DFT results

With rev-vdW-DF2//r2SCAN+rVV10, we obtain for HNMe2 adsorbed on amorphous SiO2 with 2.1 OSiMe3 and 2.1 OH per nm² (adsorbed without dissociation, 0.69/nm²) (remark: not checked against measurements; distant slab atoms move, so it may depend on the cell's size; one small patch, and a learned potential made the glass; the surface is metastable, as it has a lower form) a binding energy to the surface (negative if bound) of -0.83 eV.